Calculated properties

| Crystal | Case | Method | Remark | Core-level Zr 3d5/2 binding-energy shift (relative to the substrate's own line) [eV] | Initial-state part of the Zr 3d5/2 shift (relative to the substrate's own line) [eV] | Final-state (screening) part of the Zr 3d5/2 shift (relative to the substrate's own line) [eV] |
|---|---|---|---|---|---|---|
| hydroxylated monoclinic ZrO2(-111), with 4.5 bridging OH per nm² | surface Zr atom (bonded to 6 O, and to N of the adsorbate; 1.4 Å below the adsorbate-free surface's top heavy atom) beside intact adsorbed Hf(NMe2)4, coverage 0.75 per nm² | r2SCAN ΔSCF on r2SCAN+rVV10 geometries | its lab check passed, but had no case like this; a bond of the surface opens; less sure for a transition metal in a compound | -0.08 | -0.05 | -0.03 |